Calculated properties

According to a collision-limit estimate on r2SCAN-D4//PBE0-D3(BJ) with Lindemann falloff, the gas-phase reaction AlH2(dmap) → AlH(dmap) + H (dmap: 1-dimethylamino-2-propoxide) (remark: not checked against measurements) has a common logarithm of an upper bound to k in s⁻¹ at 300 °C, N<sub>2</sub> bath gas at 100 Pa of -15.5.
According to optB88-vdW//rev-vdW-DF2, *CHCHCH → *CHCHC + *H on C54-TiSi<sub>2</sub>(111) (Si-terminated) (remark: the same calculation in rev-vdW-DF2 missed its lab check) has a reaction barrier measured from the adsorbed reactant of 1.49 eV.